We ran DFT (LDA) on tetragonal NiRhMg₄ (P4/mmm, tetragonal) (remark: doubtful) and found that its density of electronic states g(E) within roughly 0.2 eV on either side of the Fermi level is 0.389 states/eV per atom.

When the neutral Te_Sn defect (next to 6 Se) in rhombohedral Sn₂AgTeSe₃ (R3̄m, rhombohedral) (periodic cell with 28 atoms) is calculated with DFT (r2SCAN), the avg. 1NN radial relaxation around the defect (+ outward, − inward) is 0.011 Å and the max. displacement of host atoms is 0.126 Å.

When monoclinic Bi₂In₃Sr₂(100) surface (C2/m, monoclinic) (11.2 Å slab) is calculated with MS1, the work function is 3.60 eV.

We ran hybrid DFT (HSE06) on the neutral As_P defect in tetragonal In₅P₄As (I4̄, tetragonal) (periodic cell with 30 atoms) and found that its calculated widest band gap in the vicinity of the Fermi level is 1.264 eV and its calculated gap between the highest occupied and lowest unoccupied levels is 1.264 eV.